Simulation summary

Within ωB97X-D3(BJ), MoF5 + H2O2 → Mo(OOH)F4 + HF (gas-phase protonolysis) is found to have an entropy of activation at 298 K and 1 bar (doublet pathway, from separated reactants) of -176.0 J/(mol K) and a zero-point energy of the doublet transition state relative to the separated reactants of -2.6 kJ/mol.

the gas-phase oxidative addition RhCp + H2S → RhHCp(SH) was studied in ωB97X-D3(BJ) (remark: spin-contaminated), where its activation entropy at 298 K and 1 bar relative to the separated reactants on the singlet surface equals -132.2 J/(mol K) and its ZPE correction to the singlet barrier height measured from the isolated reactants equals 2.6 kJ/mol.

the homogeneous gas reaction SiH2I2 + SiF2 → SiHF2SiHI2 (bond insertion) was studied in ωB97X-D3(BJ), where its activation entropy at 298 K and 1 bar relative to the separated reactants on the singlet surface equals -163.2 J/(mol K) and its ZPE correction to the singlet barrier height measured from the isolated reactants equals 0.5 kJ/mol.

the gas-phase oxygen transfer NbHCp2 + N2O → NbH(O)Cp2 + N2 was studied in ωB97X-D3(BJ), where its activation entropy ΔS‡ at 298 K and 1 bar (triplet pathway, relative to isolated reactants) equals -146.6 J/(mol K) and its zero-point energy contribution to the activation enthalpy relative to the separated reactants on the triplet pathway equals -3.0 kJ/mol.

the gas-phase protolysis B(CH3)3 + CH3CH2OH → B(CH3)2(OCH2CH3) + CH4 was studied in ωB97X-D3(BJ), where its activation entropy at 298 K and 1 bar relative to the separated reactants on the singlet surface equals -183.8 J/(mol K) and its ZPE correction to the singlet barrier height measured from the isolated reactants equals 1.7 kJ/mol.

the gas-phase protolysis In(CH3O)2(CH3) + CH3OH → In(CH3O)3 + CH4 was studied in ωB97X-D3(BJ), where its activation entropy at 298 K and 1 bar relative to the separated reactants on the singlet surface equals -159.5 J/(mol K) and its ZPE correction to the singlet barrier height measured from the isolated reactants equals -8.6 kJ/mol.

the gas-phase addition MoO2(acac)2 + Si2H6 → MoO(SiH3O)(SiH3)(acac)2 (acac: acetylacetonate) was studied in ωB97X-D3(BJ), where its activation entropy at 298 K and 1 bar relative to the separated reactants on the singlet surface equals -194.3 J/(mol K) and its ZPE correction to the singlet barrier height measured from the isolated reactants equals 9.2 kJ/mol.

the homogeneous gas reaction RhH(CO)4 + Cl → Rh(CO)4 + HCl (abstraction by Cl) was studied in ωB97X-D3(BJ), where its entropy of activation at 298 K and 1 bar (doublet pathway, from separated reactants) equals -99.4 J/(mol K) and its zero-point energy of the doublet transition state relative to the separated reactants equals -6.7 kJ/mol.

Within ωB97X-D3(BJ), the exchange reaction In(CH3)3(g) + BBr3(g) → In(CH3)2Br(g) + BBr2CH3(g) is found to have an activation entropy at 298 K and 1 bar relative to the separated reactants on the singlet surface of -187.3 J/(mol K) and a ZPE correction to the singlet barrier height measured from the isolated reactants of 5.3 kJ/mol.

the gas-phase protolysis TaH3Cp2 + HCl → TaH3CpCl + CpH was studied in ωB97X-D3(BJ), where its activation entropy at 298 K and 1 bar relative to the separated reactants on the singlet surface equals -131.7 J/(mol K) and its ZPE correction to the singlet barrier height measured from the isolated reactants equals 10.2 kJ/mol.

Within ωB97X-D3(BJ), the gas-phase reaction between RuOF4 and SiH2Cl2 yielding the addition product Ru(SiH2ClO)ClF4 (remark: spin-contaminated) is found to have an activation entropy at 298 K and 1 bar relative to the separated reactants on the singlet surface of -167.2 J/(mol K) and a ZPE correction to the singlet barrier height measured from the isolated reactants of 1.3 kJ/mol.

the gas-phase ligand exchange Cu(dmap)2 + Al(CH3)3 → Cu(dmap)(CH3) + Al(dmap)(CH3)2 (dmap: 1-dimethylamino-2-propoxide) was studied in ωB97X-D3(BJ), where its entropy of activation at 298 K and 1 bar (doublet pathway, from separated reactants) equals -221.6 J/(mol K) and its zero-point energy of the doublet transition state relative to the separated reactants equals 11.9 kJ/mol.

Within ωB97X-D3(BJ), Al(CH3)2Cl + H2O2 → Al(CH3)(OOH)Cl + CH4 (gas-phase protonolysis) is found to have an activation entropy at 298 K and 1 bar relative to the separated reactants on the singlet surface of -162.2 J/(mol K) and a ZPE correction to the singlet barrier height measured from the isolated reactants of -3.7 kJ/mol.

the gas-phase protolysis MoH2(EtCp)2 + HCOOH → MoH2(EtCp)(HCOO) + EtCpH (EtCpH: 1-ethylcyclopentadiene) was studied in ωB97X-D3(BJ), where its activation entropy at 298 K and 1 bar relative to the separated reactants on the singlet surface equals -178.8 J/(mol K) and its ZPE correction to the singlet barrier height measured from the isolated reactants equals 1.1 kJ/mol.

Within ωB97X-D3(BJ), the gas-phase protolysis MoH2Cp2 + HBr → MoHCp2Br + H2 is found to have an activation entropy at 298 K and 1 bar relative to the separated reactants on the singlet surface of -134.1 J/(mol K) and a ZPE correction to the singlet barrier height measured from the isolated reactants of 3.8 kJ/mol.

Within ωB97X-D3(BJ), the gas-phase protolysis Mo(NH2)2F4 + NH3 → Mo(NH2)3F3 + HF is found to have an activation entropy at 298 K and 1 bar relative to the separated reactants on the singlet surface of -160.5 J/(mol K) and a ZPE correction to the singlet barrier height measured from the isolated reactants of 3.7 kJ/mol.

the gas-phase reaction HfCp2Cl2 + Si(NH2)4 → Hf(NH2)Cp2Cl + SiCl(NH2)3 (second reactant: a molecular model of an amino group; surface modeled: silicon nitride) was studied in ωB97X-D3(BJ), where its activation entropy at 298 K and 1 bar relative to the separated reactants on the singlet surface equals -181.3 J/(mol K) and its ZPE correction to the singlet barrier height measured from the isolated reactants equals 3.4 kJ/mol.

the gas-phase reaction of the rhodium amidinate complex Rh(Me-amd)(CO)2 with atomic fluorine to form Rh(CH3NC(CH3)NCH2)(CO)2 and HF (Me-amd: N,N'-dimethylacetamidinate) was studied in ωB97X-D3(BJ), where its entropy of activation at 298 K and 1 bar (doublet pathway, from separated reactants) equals -132.7 J/(mol K) and its zero-point energy of the doublet transition state relative to the separated reactants equals -8.2 kJ/mol.

Within ωB97X-D3(BJ), the gas-phase ligand exchange Pt(CH3)2F4 + Al(CH3)3 → Pt(CH3)3F3 + Al(CH3)2F is found to have an activation entropy at 298 K and 1 bar relative to the separated reactants on the singlet surface of -206.3 J/(mol K) and a ZPE correction to the singlet barrier height measured from the isolated reactants of 11.1 kJ/mol.

Within ωB97X-D3(BJ), the gas-phase oxidative addition Rh(MeCp) + CH3CH2I → Rh(C2H5)(MeCp)I is found to have an activation entropy ΔS‡ at 298 K and 1 bar (triplet pathway, relative to isolated reactants) of -169.4 J/(mol K) and a zero-point energy contribution to the activation enthalpy relative to the separated reactants on the triplet pathway of -1.7 kJ/mol.

VCl4 + H2O2 → V(OOH)Cl3 + HCl (gas-phase protonolysis) was studied in ωB97X-D3(BJ), where its entropy of activation at 298 K and 1 bar (doublet pathway, from separated reactants) equals -166.9 J/(mol K) and its zero-point energy of the doublet transition state relative to the separated reactants equals -5.6 kJ/mol.

Within ωB97X-D3(BJ), the gas-phase addition Mo((CH3)3CN)2(N(CH3)2)2 + HCl → Mo((CH3)3CNH)((CH3)3CN)(N(CH3)2)2Cl is found to have an activation entropy at 298 K and 1 bar relative to the separated reactants on the singlet surface of -164.1 J/(mol K) and a ZPE correction to the singlet barrier height measured from the isolated reactants of 2.8 kJ/mol.

Within ωB97X-D3(BJ), the exchange reaction BBr(CH2CH3)2(g) + Zn(C2H5)2(g) → B(CH2CH3)3(g) + Zn(C2H5)Br(g) is found to have an activation entropy at 298 K and 1 bar relative to the separated reactants on the singlet surface of -204.3 J/(mol K) and a ZPE correction to the singlet barrier height measured from the isolated reactants of 6.1 kJ/mol.

Within ωB97X-D3(BJ), GeCl2(NH2)2 + NH3 → GeCl(NH2)3 + HCl (gas-phase protonolysis) is found to have an activation entropy at 298 K and 1 bar relative to the separated reactants on the singlet surface of -158.6 J/(mol K) and a ZPE correction to the singlet barrier height measured from the isolated reactants of -3.4 kJ/mol.

the gas-phase abstraction Cu(dmap)2 + CH3 → Cu(CH3N(CH3)CHCH(CH3)O)(dmap) + CH4 (dmap: 1-dimethylamino-2-propoxide) was studied in ωB97X-D3(BJ), where its activation entropy at 298 K and 1 bar relative to the separated reactants on the singlet surface equals -146.9 J/(mol K) and its ZPE correction to the singlet barrier height measured from the isolated reactants equals 0.9 kJ/mol.